| Crystal | System | Functional | Remark | Stable charge state with the Fermi level at the VBM of monolayer WSe2 [e] | Energetically most favourable defect charge with the Fermi level at the CB edge of a single WSe2 layer [e] |
|---|---|---|---|---|---|
| near-interface V_O, amorphous Al2O3 on 1L WSe2 | 2.1 Å into the amorphous Al2O3 from interface 1, at a site bonded to 3 Al | r²SCAN+rVV10 | one site in one model; shallow levels aren't counted; a lower structure may be missing | 2 | 0.00 |